Calculated properties

r2SCAN+U gives TaZr2MnO8 in C2/m a field gradient Vzz (Mn) of 2.84 ×10²¹ V/m², a field gradient's asymmetry (Mn) of 0.23, a quadrupole coupling size (Mn) of 22.6 MHz, a highest NQR line (Mn) of 6.72 MHz, a field gradient Vzz (Zr) of 5.09 ×10²¹ V/m² and a field gradient's asymmetry (Zr) of 0.93.
r²SCAN predicts that AlGa2PtSc3Ge2 in Amm2 has a volume of 17.4 Å³/atom.